Computed values

GGA-PBEsol run on NbCu₂ intermetallic [P6/mmm] finished: density of states within about 0.2 eV of the Fermi energy = 0.303 states/eV per atom, mean Fermi speed = 5.499 10⁵ m/s, G_Hill = 90.56 GPa, Hill-averaged Young's modulus = 233.6 GPa, elastic stiffness c11 = 331.3 GPa, elastic stiffness c12 = 119.1 GPa
MVS run on yttrium platinum germanide YPt₄Ge, (001) film, thickness t ≈ 14 Å (ordered-cell indices), Sc substitution at the outermost Y sites finished: density of states within about 0.2 eV of the Fermi energy = 0.395 states/eV per atom
AM05 run on Mg6AuGa [I4/mmm] finished: density of states within about 0.2 eV of the Fermi energy = 0.326 states/eV per atom
r2SCAN+SOC run on SrAu₃ intermetallic [R3̄m], (112̄0)-oriented surface, 9.3 Å thick film finished: density of states within about 0.2 eV of the Fermi energy = 0.267 states/eV per atom
r2SCAN+SOC run on Zr₅Mo intermetallic [P4/mmm] finished: density of states within about 0.2 eV of the Fermi energy = 1.498 states/eV per atom
r2SCAN+SOC run on LaYGa₂ intermetallic [P4/mmm], (110)-oriented surface, 10.2 Å thick film finished: density of states within about 0.2 eV of the Fermi energy = 0.672 states/eV per atom
r²SCAN run on NiPt intermetallic, (001) film, thickness t ≈ 8 Å finished: density of states within about 0.2 eV of the Fermi energy = 1.188 states/eV per atom, spin polarization around the Fermi energy = -67.08 %, largest single-site spin moment (m_max) = 0.958 μ_B
HSE run on Ta₄Nb₃ intermetallic [R3̄m], (0001)-oriented surface, 19.8 Å thick film finished: density of states within about 0.2 eV of the Fermi energy = 1.006 states/eV per atom
HSE run on calcium iron nickel arsenide CaFeNiAs₂ [I4̄m2], (100)-oriented surface, 7.9 Å thick film (remark: not the ground state) finished: density of states within about 0.2 eV of the Fermi energy = 0.188 states/eV per atom, spin polarization around the Fermi energy = 96.49 %, largest single-site spin moment (m_max) = 3.121 μ_B
DFT-LDA run on Au3Zn [P-6m2] finished: density of states within about 0.2 eV of the Fermi energy = 0.303 states/eV per atom, mean Fermi speed = 9.860 10⁵ m/s
r2SCAN+SOC run on SrMg2AuGa [I4mm], (100) surface, 4.4 Å film finished: density of states within about 0.2 eV of the Fermi energy = 0.612 states/eV per atom
r²SCAN run on manganese silicide Mn₃Si₄ [I4/mmm] finished: density of states within about 0.2 eV of the Fermi energy = 0.388 states/eV per atom, spin polarization around the Fermi energy = -71.84 %, largest single-site spin moment (m_max) = 0.879 μ_B
vdW-DF-C09 run on LaScPt2Ge2 [P-3m1], (10-10) surface, 15.1 Å film finished: density of states within about 0.2 eV of the Fermi energy = 0.534 states/eV per atom
r²SCAN run on HfNb₂Sn intermetallic [P2₁/m], (100)-oriented surface, 4.2 Å thick film finished: density of states within about 0.2 eV of the Fermi energy = 1.197 states/eV per atom
HSE run on HfZrMoZn intermetallic [F4̄3m] finished: density of states within about 0.2 eV of the Fermi energy = 0.690 states/eV per atom, mean Fermi speed = 4.351 10⁵ m/s
GGA-PBEsol run on Mn₄FeNi₅ intermetallic [C2/m], (110)-oriented surface, 7.7 Å thick film finished: density of states within about 0.2 eV of the Fermi energy = 0.711 states/eV per atom, spin polarization around the Fermi energy = -31.63 %, largest single-site spin moment (m_max) = 3.805 μ_B